Computed values

r²SCAN+rVV10 run on pristine Cu(111), reaction CH3S* + H2O → MeSH + OH* at a full inhibitor layer of methanethiol (bound by MeSH → CH3S* + ½ H2; 6.1 per nm²), 1.48 nm² cell (remark: this method missed its lab check on layers' densities and losses) finished: energy of the adsorbed products relative to the separated reactants = 0.60 eV, reaction energy to the fully separated products, referenced to the separated reactants = 1.05 eV, by-product desorption energy = 0.45 eV
HSE06 hybrid DFT run on LiNbO3-type LiTaO3, Y-on-Ta substitution (YTa) finished: most positive stable charge = 4 e, lowest stable defect charge state = -2 e
LDA on r²SCAN+rVV10 geometries run on short-circuited SrRuO3/PbTiO3/SrRuO3 (001) capacitor with a tetragonal P4mm film and SrO-terminated electrodes, 17 cation planes thick, ending in TiO2, at -2% biaxial strain, cubic perovskite SrRuO3 strained to fit the film, abrupt single-domain model (remark: not checked against measurements; sensitive to spin; carriers spilled into the film in r2SCAN+rVV10, so barriers and fields reflect a pinned band edge, not the interface) finished: out-of-plane electric field in the film (negative when opposite to the polarization) = -5.6 MV/cm
r²SCAN ΔSCF run on monoclinic HfO2, Ti-vacancy pair (TiHf–VO), charge +2, on the O site with 3 Hf at 2.04 to 2.14 Å, atom: Hf with 6 O at 2.03 to 2.20 Å, 2.3 Å from the defect (remark: such values missed their lab check, which had only other elements; the frozen core may make Hf's shifts 10 to 20% too large) finished: binding-energy shift of the Hf 4f photoemission peak from its position in the defect-free material = 0.54 eV, Hf 4f BE shift due to initial-state effects, relative to the perfect lattice = 0.54 eV, final-state term of the Hf 4f CLS (referenced to the defect-free bulk) = 0.00 eV